At the r2SCAN+rVV10 level, BaGeS3 (P2_1/c) shows an elastic constant (C11) of 32.7 GPa, an elastic constant (C12) of 19.7 GPa, an elastic constant (C13) of 28.3 GPa, an elastic constant (C22) of 85.1 GPa, an elastic constant (C23) of 20.6 GPa and an elastic constant (C33) of 59.8 GPa. At the r2SCAN+rVV10 level, C12H12N2O3S (P-1) shows an elastic constant (C24) of -0.4 GPa, an elastic constant (C25) of 0.4 GPa, an elastic constant (C26) of 0.6 GPa, an elastic constant (C34) of 1.6 GPa, an elastic constant (C35) of 2.9 GPa and an elastic constant (C36) of 0.5 GPa. At the r2SCAN meta-GGA level, CaNi2In2 (C2/m) shows an elastic constant (C46) of -0.1 GPa. According to r2SCAN meta-GGA, Eu2P3O10 (Cm) has an elastic constant (C44) of 41.9 GPa, an elastic constant (C55) of 33.8 GPa, an elastic constant (C66) of 41.7 GPa, an elastic constant (C15) of 16.2 GPa, an elastic constant (C25) of -2.9 GPa and an elastic constant (C35) of 0.8 GPa. At the r2SCAN+U level, NiAs2O4 (P4_2/mbc) shows an elastic constant (C11) of 89.7 GPa, an elastic constant (C12) of 74.5 GPa, an elastic constant (C13) of 41.4 GPa, an elastic constant (C33) of 160 GPa, an elastic constant (C44) of 38.8 GPa and an elastic constant (C66) of 55.0 GPa. According to r2SCAN meta-GGA, Zr2SiAsS2 (P-4m2) has an elastic constant (C11) of 190 GPa, an elastic constant (C12) of 109 GPa, an elastic constant (C13) of 81.3 GPa, an elastic constant (C33) of 208 GPa, an elastic constant (C44) of 57.7 GPa and an elastic constant (C66) of 90.7 GPa. According to r2SCAN meta-GGA, Li2CrO4 (R-3) has an elastic constant (C15) of -0.7 GPa. At the r2SCAN meta-GGA level, FeIr5Al4 (P4/mmm) shows an elastic constant (C11) of 402 GPa, an elastic constant (C12) of 163 GPa, an elastic constant (C13) of 192 GPa, an elastic constant (C33) of 369 GPa, an elastic constant (C44) of 146 GPa and an elastic constant (C66) of 146 GPa. At the r2SCAN+rVV10 level, C13H7Cl3O2 (P-1) shows an elastic constant (C45) of -0.1 GPa, an elastic constant (C46) of -1.5 GPa and an elastic constant (C56) of 2.9 GPa. At the r2SCAN meta-GGA level, SrGeOSe2 (P2_12_12_1) shows an elastic constant (C44) of 22.8 GPa, an elastic constant (C55) of 22.9 GPa and an elastic constant (C66) of 16.5 GPa. According to r2SCAN+rVV10, La4BiSb2Se (P2/m) has an elastic constant (C44) of 50.5 GPa, an elastic constant (C55) of 50.7 GPa, an elastic constant (C66) of 35.7 GPa, an elastic constant (C15) of -21.0 GPa, an elastic constant (C25) of 20.1 GPa and an elastic constant (C35) of -0.3 GPa. According to r2SCAN meta-GGA, MgVRhIr (P4mm) has an elastic constant (C11) of 325 GPa, an elastic constant (C12) of 98.5 GPa, an elastic constant (C13) of 146 GPa, an elastic constant (C33) of 181 GPa, an elastic constant (C44) of 109 GPa and an elastic constant (C66) of 90.1 GPa. At the r2SCAN+rVV10 level, Y8GaP3Te4 (R-3m) shows an elastic constant (C11) of 134 GPa, an elastic constant (C12) of 36.0 GPa, an elastic constant (C13) of 49.7 GPa, an elastic constant (C33) of 121 GPa, an elastic constant (C44) of 60.6 GPa and an elastic constant (C14) of -20.0 GPa. At the r2SCAN meta-GGA level, Y3Ni7P4 (C2/m) shows an elastic constant (C44) of 94.6 GPa, an elastic constant (C55) of 69.7 GPa, an elastic constant (C66) of 96.9 GPa, an elastic constant (C15) of 3.4 GPa, an elastic constant (C25) of -2.0 GPa and an elastic constant (C35) of 19.7 GPa. At the r2SCAN meta-GGA level, TaNbNi (Fmmm) shows an elastic constant (C44) of 67.8 GPa, an elastic constant (C55) of 89.4 GPa and an elastic constant (C66) of 82.6 GPa. According to r2SCAN meta-GGA, Ti3FeCo2 (P4/mmm) has an elastic constant (C11) of 272 GPa, an elastic constant (C12) of 85.6 GPa, an elastic constant (C13) of 87.2 GPa, an elastic constant (C33) of 281 GPa, an elastic constant (C44) of 84.4 GPa and an elastic constant (C66) of 84.9 GPa.